monoclinic CrP₄ [C2/c, #15], (001) surface, 7.9 Å thick layer | GGA-PBEsol (remark: doubtful) | density of states within about 0.2 eV of the Fermi level: 0.337 states/eV per atom | spin polarisation near the Fermi level: 22.36 % | largest spin moment on one atom: 1.011 μB
YBr3, neutral Br-on-Y antisite in a sheet, 32-atom cell, Br-rich | MACE-MPA-0 (machine-learned potential) | formation energy: 0.3 eV
triclinic VCsSSe₂ [P-1, #2], (010) surface, 13.1 Å thick layer | r²SCAN+rVV10 | ionization energy: 3.4 eV
tetragonal Ni₄Cr [I4/m, #87] | MACE-MPA-0 (machine-learned potential) | elastic constant C44: 139.0 GPa | Poisson's ratio (Hill average): 0.290 | longitudinal speed of sound in a polycrystal: 6.270 km/s | transverse speed of sound in a polycrystal: 3.410 km/s | elastic Debye temperature: 508.0 K
cubic GaFeMnV [F-43m, #216], (110) surface, 4.0 Å thick layer | r²SCAN (remark: doubtful) | density of states within about 0.2 eV of the Fermi level: 0.655 states/eV per atom | spin polarisation near the Fermi level: -6.94 % | largest spin moment on one atom: 3.720 μB
Na4SnSe4 [P-421c], (001) surface, 14.5 Å film | r²SCAN | electron affinity: 3.8 eV
trigonal Be₂MgN₂ [P-3m1, #164], neutral V_N defect, 45-atom supercell, elemental reference states | PBEsol+D3(BJ) (remark: doubtful: it includes the strain energy of another functional's geometry) | formation energy: 6.4 eV
ordered Mg₂In₂.₅Ga₀.₅, (001)-oriented film, approximately 14 Å thick, indexed in the ordered unit cell, with Pb on the outermost In sites | HISS | density of states within about 0.2 eV of the Fermi level: 0.365 states/eV per atom